DFT results

r2SCAN meta-GGA predicts that indium monophosphide (space group #216) (relaxed [111] tensile loading at a fixed hydrostatic pressure of −2 GPa, stress and strain measured from equilibrium at that pressure) has a deformation enthalpy at 15% elongation of 157.2 meV atom⁻¹, a deformation enthalpy at 16.2% elongation of 177.5 meV atom⁻¹ and a deformation enthalpy at 17.5% elongation of 197.0 meV atom⁻¹.
r2SCAN meta-GGA gives aluminium nitride (space group #186) (WZ structure, constant hydrostatic P = 8 GPa, tension ∥ [21̄1̄0], other σij relaxed, σ and ε referenced to the hydrostatic state at P) a deformation enthalpy at 13.8% elongation of 154.9 meV atom⁻¹, a deformation enthalpy at 14.4% elongation of 166.2 meV atom⁻¹ and a deformation enthalpy at 14.7% elongation of 171.8 meV atom⁻¹.
r2SCAN meta-GGA predicts that titanium(III) nitride (space group #225) ([100] tensile test at a constant confining pressure of 8 GPa, other stresses relaxed, stress and strain measured from the hydrostatically compressed state) (remark: past the first instability in r2SCAN) has a deformation enthalpy at 10% elongation of 128.6 meV atom⁻¹, a deformation enthalpy at 12.5% elongation of 182.4 meV atom⁻¹, a deformation enthalpy at 15% elongation of 238.2 meV atom⁻¹, a deformation enthalpy at 17.5% elongation of 293.9 meV atom⁻¹ and a deformation enthalpy at 20% elongation of 348.1 meV atom⁻¹.
r2SCAN meta-GGA gives Ir (space group Fm-3m) (under a constant hydrostatic pressure of 4 GPa, in tension along [111], other stresses relaxed, stress and strain counted from the hydrostatic state) a deformation enthalpy at 1% elongation of 3.0 meV atom⁻¹, a deformation enthalpy at 2.5% elongation of 17.9 meV atom⁻¹, a deformation enthalpy at 5% elongation of 66.9 meV atom⁻¹ and a deformation enthalpy at 7.5% elongation of 140.5 meV atom⁻¹.
r2SCAN meta-GGA gives gallium monoarsenide (space group #216) ([100] tensile test at a constant confining pressure of 8 GPa, other stresses relaxed, stress and strain measured from the hydrostatically compressed state) a deformation enthalpy at 1% elongation of 0.6 meV atom⁻¹, a deformation enthalpy at 2.5% elongation of 3.8 meV atom⁻¹, a deformation enthalpy at 5% elongation of 15.6 meV atom⁻¹, a deformation enthalpy at 7.5% elongation of 35.6 meV atom⁻¹, a deformation enthalpy at 10% elongation of 64.1 meV atom⁻¹ and a deformation enthalpy at 12.5% elongation of 101.1 meV atom⁻¹.
r2SCAN meta-GGA gives copper (space group #225) ([111] tensile test at a constant confining pressure of 4 GPa, other stresses relaxed, stress and strain measured from the hydrostatically compressed state) (remark: past the first instability in r2SCAN) a deformation enthalpy at 22.5% elongation of 279.2 meV atom⁻¹, a deformation enthalpy at 25% elongation of 324.4 meV atom⁻¹, a deformation enthalpy at 27.5% elongation of 369.0 meV atom⁻¹ and a deformation enthalpy at 30% elongation of 412.5 meV atom⁻¹.
r2SCAN meta-GGA predicts that tantalum(III) nitride (space group #187) (isostructural with WC, tensile axis [0001], superposed isotropic pressure held at 4 GPa, remaining stresses relaxed, stress and strain with respect to the hydrostatically compressed crystal) has a deformation enthalpy at 15% elongation of 490.3 meV atom⁻¹.
r2SCAN meta-GGA predicts that cobalt disilicide (space group #225) (CaF2-type, uniaxial tensile stress along [111] superimposed on a fixed hydrostatic pressure of 4 GPa, other stresses relaxed, stress and strain measured from the pressurized state) has a deformation enthalpy at 1% elongation of 1.0 meV atom⁻¹, a deformation enthalpy at 2.5% elongation of 6.0 meV atom⁻¹, a deformation enthalpy at 5% elongation of 22.5 meV atom⁻¹, a deformation enthalpy at 7.5% elongation of 46.1 meV atom⁻¹ and a deformation enthalpy at 8.8% elongation of 59.2 meV atom⁻¹.
r2SCAN meta-GGA predicts that gallium mononitride (space group #186) (WZ structure, constant hydrostatic P = 8 GPa, (0001)[11̄00] shear loading, other σij relaxed, stress and strain referenced to the unsheared crystal at P) has a strain enthalpy at 1.4% shear strain of 0.7 meV atom⁻¹, a strain enthalpy at 3.5% shear strain of 4.0 meV atom⁻¹, a strain enthalpy at 7% shear strain of 16.1 meV atom⁻¹, a strain enthalpy at 10.5% shear strain of 36.0 meV atom⁻¹, a strain enthalpy at 14% shear strain of 63.1 meV atom⁻¹ and a strain enthalpy at 17.5% shear strain of 96.8 meV atom⁻¹.
r2SCAN meta-GGA gives aluminium (space group #225) ([111] tensile test at a constant confining pressure of 4 GPa, other stresses relaxed, stress and strain measured from the hydrostatically compressed state) a deformation enthalpy at 1% elongation of 0.7 meV atom⁻¹, a deformation enthalpy at 2.5% elongation of 4.2 meV atom⁻¹, a deformation enthalpy at 5% elongation of 15.8 meV atom⁻¹, a deformation enthalpy at 7.5% elongation of 33.6 meV atom⁻¹, a deformation enthalpy at 10% elongation of 56.5 meV atom⁻¹ and a deformation enthalpy at 12.5% elongation of 83.5 meV atom⁻¹.
r2SCAN meta-GGA predicts that nickel monoaluminide (space group #221) ([100] tensile test at a constant confining pressure of 8 GPa, other stresses relaxed, stress and strain measured from the hydrostatically compressed state) has a deformation enthalpy at 15% elongation of 60.8 meV atom⁻¹, a deformation enthalpy at 17.5% elongation of 78.2 meV atom⁻¹, a deformation enthalpy at 20% elongation of 96.5 meV atom⁻¹, a deformation enthalpy at 22.5% elongation of 116.8 meV atom⁻¹, a deformation enthalpy at 25% elongation of 139.0 meV atom⁻¹ and a deformation enthalpy at 27.5% elongation of 164.3 meV atom⁻¹.
r2SCAN meta-GGA gives elemental ruthenium (space group #194) ([0001] tensile test at a constant confining pressure of 8 GPa, other stresses relaxed, stress and strain measured from the hydrostatically compressed state) (remark: past the first instability in r2SCAN) a deformation enthalpy at 25% elongation of 878.0 meV atom⁻¹.